In5Sn2Bi4 (P2/m); PBEsol+D3(BJ); DOS near EF (about ±0.4 eV): 0.501 states/eV per atom
SrCaMg₈Ge₆ (I4/mmm); WC; formation enthalpy: -0.4 eV per atom
CsRbAuCl (R3m), (112̄0) surface plane, thickness t = 12.0 Å; HSE06; calculated minimum direct band gap: 3.134 eV
YPd₂Ge₂ (I4/mmm); MACE-MPA-0 (machine-learned potential); formation enthalpy: -0.8 eV per atom
Te₂Br (ditellurium bromide) (Pnma), iodine substitutional on bromine (IBr) (site 2 of 2), sublattice concentration 1/16; r²SCAN+rVV10; ΔE_sub: 0.3 eV
Li2MgTiO4 (I-4m2); PBEsol (remark: without LO-TO splitting); highest Γ-point phonon frequency: 566 cm⁻¹
Pb3Sn2STe4 (R3m); vdW-DF2; calculated minimum direct band gap: 0.607 eV
TiTa₂NbC₄ (I4̄m2), (100) surface plane, thickness t = 4.4 Å; HSE12s (remark: doubtful); DOS near EF (about ±0.2 eV): 0.364 states/eV per atom
Cd2Si2As3P (C2); HISS; effective mass of electrons: 0.29 mₑ
Ag₂MnCr₂S₆ (C2/m), (110) surface plane, thickness t = 10.1 Å; r2SCAN; magnetization M: 0.8 μ_B/atom
SrIn₂SnO₆ (R3̄); HISS+SOC; effective mass of electrons: 0.36 mₑ
SrCuGe (P6̄m2), iron substitutional on copper (FeCu), sublattice concentration 1/8; r²SCAN+rVV10 (remark: doubtful); DOS near EF (about ±0.4 eV): 0.485 states/eV per atom
NiB₂SiO₆ (R3̄); GAM; maximum atom-resolved spin moment: 1.596 μ_B
CaAgAuSiS₄ (C2); HSE06; optical absorption threshold at 10 per micron: 3.554 eV; reflectance at 589 nm: 19.08 %; refractive index at 589 nm: 2.551; k at 589 nm: 0.001; refractive index at 193 nm: 2.402; k at 193 nm: 1.477
HfNb₂Ga₂ (P4/mbm), (100) surface plane, thickness t = 10.5 Å; HISS; calculated E_gap: 0.0 eV
Ni3Ga7 (Im-3m), Fe substituting for Ni, 1 in 12; HSE12s; DOS near EF (about ±0.4 eV): 0.236 states/eV per atom